{"formula": "polar orthorhombic Hf0.5Zr0.5O2 (space group Pca2_1) with 6.25% of the cations replaced by Ge and 6.25% by Ce", "case": "fully relaxed, single Hf14Zr14Ge2Ce2O64 SQS", "xc": "r2SCAN+rVV10", "⟨Z*⟩ of Ge [e]": 4.40, "⟨Z*⟩ of Hf [e]": 5.27, "⟨Z*⟩ of Zr [e]": 5.34, "⟨Z*⟩ of Ce [e]": 5.55, "⟨Z*⟩ of O [e]": -2.63}